Simulation summary

[ωB97X-D3(BJ)] gaseous MgCpPh, name: (cyclopentadienyl)(phenyl)magnesium: Hirshfeld charge on Mg = 0.54 e, Hirshfeld charge on the Cp ligand = -0.20 e, Hirshfeld population charge on the phenyl ligand = -0.34 e